When the binding of C$_4$H$_4$O$_6$²⁻ to [Mg(H$_2$O)$_6$]²⁺ yielding [Mg(C$_4$H$_4$O$_6$)(H$_2$O)$_5$] + H$_2$O in aqueous solution (ligand, in any protonation state: L-tartrate) is calculated with r2SCAN-D4/SMD//B3LYP-D4 with 12 explicit outer waters (remark: the same calculation in ωB97M-V/SMD missed its lab check; the method's mean absolute error on like measurements is 1.9 log units), the log₁₀ K$_{bind}$ (25 °C) is 6.0.
We ran r2SCAN+rVV10//rev-vdW-DF2 on the Langmuir–Hinshelwood step RuCl4* + Si(CH3)3* → RuCl3* + SiCl(CH3)3* on Ru(0001) (remark: the same calculation in rev-vdW-DF2 missed its lab check; close to its periodic image, so may depend on the cell's size; the barrier may be too low, as DFT didn't follow the whole path; only an estimate, as no saddle converged) and found that its activation energy relative to the separately adsorbed reactants is 2.89 eV.